Computed values

compound & space group & case & functional & remark & result \\
\hline
Ta$_{3}$Ni$_{11}$Te$_{2}$ & I4/mmm & (001) surface plane, spin-unpolarized & r2SCAN meta-GGA & - & surface energy 0.08 J/m² \\
Sr$_{23}$HgSi$_{8}$O$_{40}$ & P4 & - & r2SCAN meta-GGA & - & density 4.96 g/cm³; energy above competing phases 19 meV/atom; cohesive energy 5.82 eV/atom \\
Sc$_{3}$Co & Pnma & - & r2SCAN meta-GGA & the magnetic order is undecided & magnetic moment 0.00 μB per atom \\
Be2SeS & I-42d & (102) surface & r2SCAN+rVV10 & - & ionization energy 6.48 eV \\
BiTa$_{7}$O$_{19}$ & P$\bar{6}$c2 & - & HSE06 hybrid DFT & - & calculated band gap 4.45 eV \\
SmIrSe$_{3}$ & Pnma & - & r2SCAN meta-GGA & - & formation energy -1.25 eV per atom \\
MgHg2CdTe4 & I-42m & - & r2SCAN+rVV10 & - & formation energy -0.46 eV per atom \\
V$_{3}$W$_{2}$Re$_{2}$Os$_{2}$Al & I4/mmm & (116) surface plane & r2SCAN meta-GGA & - & surface energy 3.48 J/m² \\